Computed values

zinc-blende InP (F-43m), interstitial P, charge 0, Cs symmetry, local vibrational mode: the 2nd highest of 3 found about its light atoms, in a phonon gap by r2SCAN => fractional contribution to the mode kinetic energy from one P neighbor 2.13 Å from the defect's P 0.46, proportion of the vibrational mode's kinetic energy localised on the phosphorus of the defect 0.27, fractional contribution to the mode kinetic energy from an In atom in the neighbourhood of the defect 0.08, modal KE fraction (In neighbour, 2.44 Å from defect P) 0.06, vibration angle of the defect's P atom from a ⟨100⟩ direction 25 degrees
TiSi (Pnma), Cu-for-Si substitution (Cu(Si)), element-rich limits at μ_i = μ_i(pure element) or where a vacancy formation energy reaches zero, other compounds neglected by r2SCAN (remark: not checked against measurements) => defect formation energy of dissolved Cu, Ti-rich chemical potentials, bulk Cu reference -0.33 eV, defect formation energy of dissolved Cu, Si-rich chemical potentials, bulk Cu reference 1.28 eV
ZnO, S-for-O substitution neighboring an O vacancy (S(O)–V(O)), charge +1, spin 1/2, about Cs symmetry, nucleus: O with 4 Zn at 1.94 to 1.99 Å, 4.73 Å from the atom with the most spin, mean of 2 alike by HSE06 (remark: this charge is never the stable one) => oxygen-17 hyperfine interaction tensor eigenvalue closest to zero -11.5 MHz, oxygen-17 hyperfine interaction tensor eigenvalue with the middle absolute value -11.6 MHz, ¹⁷O principal hyperfine coupling constant (largest in magnitude) -22.3 MHz, core contribution to the ¹⁷O Fermi contact term 2.69 MHz
V_O near the interface of orthorhombic HfO2 with its (100) face on amorphous Al2O3, 0.0 Å into the amorphous Al2O3 from interface 1, total charge +1, reaction: H in the O vacancy → the vacancy + H on a nearby anion by r2SCAN (remark: one path at one site in one model; the products have a lower arrangement; not checked against measurements) => back-reaction barrier, E_b,rev 0.04 eV, reaction energy 2.66 eV
adsorbed niobium cluster of 6 atoms on the clean Ti-terminated TiN(111) surface, without surface reaction by RPBE (remark: the same calculation in r2SCAN+rVV10 missed its lab check; a larger cell may hold a lower, longer shape; the slab's magnetism may be an artefact) => heaped or upright minus flat-lying energy difference 0.14 eV
one Cs atom on free-standing monolayer GaSe with one Se vacancy in the upper face by rev-vdW-DF2 on r2SCAN+rVV10 geometries (remark: not checked against measurements; may not be converged) => activation energy for passing through the sheet from above, starting from the landing site 4.49 eV, activation energy for passing through the sheet from below, starting from the landing site 4.43 eV
Ta(CH3)3Cl2 on CH3-covered, Al-terminated Al3Ta(110) (CH3 coverage 7.2 nm⁻²), lateral cell area: 1.4 nm² by rev-vdW-DF2 (remark: this method missed its lab check on clean surfaces; the layer has a lower arrangement that the search missed; it binds differently on the clean surface) => adsorption energy relative to that on the clean surface (positive = destabilized) 0.21 eV
gaseous GaH(PH3), name: hydrido(phosphine)gallium by binary-encounter-Bethe (BEB) theory on G0W0 levels//ωB97X-D3(BJ) (remark: this method missed its lab check) => σ_max (total electron-impact ionization) 9.74 Å²
cubic Sc2O3 (Ia-3), F-for-O substitution neighboring the H interstitial (F(O)–H(i)), charge 0, C1 symmetry, local vibrational mode: the 3rd highest of 3 by r2SCAN => proportion of the vibrational mode's kinetic energy localised on the hydrogen of the defect 0.87, modal KE fraction (O neighbour, 2.31 Å from defect H) 0.02, modal KE fraction (O neighbour, 2.44 Å from defect H) 0.02, vibration angle of the defect's H atom from a ⟨111⟩ direction 7 degrees
the reaction Al(dmap)(CH3)* → Al(CH3)* + dmap* on Al/Cu-terminated θ-CuAl2(101), dmap: 1-dimethylamino-2-propoxide by harmonic transition-state theory on optB88-vdW//rev-vdW-DF2 (remark: the same calculation in rev-vdW-DF2 missed its lab check on barriers) => log₁₀ of the forward rate constant k_f (s⁻¹) at 200 °C -1.1, log₁₀ of the forward rate constant k_f (s⁻¹) at 300 °C 1.5, log₁₀ of the forward rate constant k_f (s⁻¹) at 400 °C 3.3, log10 of the reverse rate coefficient in s⁻¹ per surface site at 300 °C, for unit coverages of the reacting species 5.1
wurtzite AlN (P63mc), interstitial Co, charge +1, 2 unpaired electrons, no free-carrier scattering, 1e20 defects/cm³ by HSE06 (partly with r2SCAN force constants) + T-matrix and Boltzmann transport (remark: the same calculation in r2SCAN missed its lab check on dopants that give free carriers; the defect's scattering is probably a little low; leaves out scattering by the defect's spin or reorientation) => mean phonon-defect scattering rate τ⁻¹ at a frequency of 2 THz 0.76 ns⁻¹, mean phonon-defect scattering rate τ⁻¹ at a frequency of 3 THz 5.4 ns⁻¹, mean phonon-defect scattering rate τ⁻¹ at a frequency of 4 THz 40 ns⁻¹, mean phonon-defect scattering rate τ⁻¹ at a frequency of 6 THz 130 ns⁻¹, mean phonon-defect scattering rate τ⁻¹ at a frequency of 8 THz 110 ns⁻¹, mean phonon-defect scattering rate τ⁻¹ at a frequency of 12 THz 120 ns⁻¹
the aqueous conversion of [Sr(C3H2O4)(OH)(H2O)5]⁻ (roughly dodecahedral, singlet, ligand bound by 2 carboxyl O) to [Sr(C3H2O4)(OH)(H2O)4]⁻ (capped trigonal prismatic, singlet, ligand bound by 2 carboxyl O), balanced by liquid water; ligand, in any protonation state: malonate by ωB97M-V/SMD//B3LYP-D4 with no outer waters (remark: not checked against measurements) => change in standard Gibbs free energy at 25 °C -9.7 kJ mol⁻¹
Y impurity replacing Hf at the 180° DW on (010) in the polar o-phase (Pca2_1) of HfO2, same tetragonal pattern either side, aligned polar layers, biaxial strain of +1% across the polar axis, charge state -1, defect position (0, 0, 0) relative to the non-polar parent cell, one defect per 53 Å² of wall by HSE06 on r2SCAN+rVV10 geometries (remark: not checked against measurements; uncorrected for its images' field, which can attract the wall) => domain-wall binding energy of the defect (positive = bound) 0.028 eV, absolute energy difference between the two domains 0.000 eV
single V atom on freestanding 1T-PtS2 monolayer with two S vacancies at nearest sites on opposite faces by HSE06+rVV10 on r2SCAN+rVV10 geometries (remark: not checked against measurements; may not be converged; the empty opening is metastable; a lower state that displaces an atom of the sheet isn't counted) => through-sheet diffusion barrier from the deepest site 0.64 eV
ZnSe, Ge-for-Zn substitution (Ge(Zn)), defect charge +2, concentration 1e20 cm⁻³, carrier-phonon scattering not included by PBEsol (partly with r2SCAN force constants) + T-matrix and Boltzmann transport (remark: the same calculation in r2SCAN missed its lab check on dopants that give free carriers; the defect's scattering is probably a little low; the change in the bonds probably reaches beyond the atoms calculated) => κ_L (300 K, boundary MFP 20 nm) 3.25 W m-1 K-1, κ_L (300 K, boundary MFP 100 nm) 6.36 W m-1 K-1, κ_L (300 K, boundary MFP 1000 nm) 11.4 W m-1 K-1
reaction Ge(OH)F2-GeH3 + HF2⁻ (Ge-Ge cleavage, aqueous, Ge cluster model), explicit solvation by 3 further H2O, 1 mol dm⁻³ etchant, by an associative mechanism by PBE0-D3(BJ)/SMD//B3LYP-D4 (remark: this method missed its lab check; B3LYP-D4 and ωB97M-V disagree, so the saddle may be misplaced; ωB97M-V's barriers for Ge and SiGe are far above those from measured etch rates) => maximum Gibbs energy rise from the reactants or any minimum to a later transition state at 25 °C 140.1 kJ mol⁻¹, base-10 logarithm of the per-bond Eyring rate in s⁻¹ at 25 °C and an etchant concentration of 1 mol L⁻¹ -11.8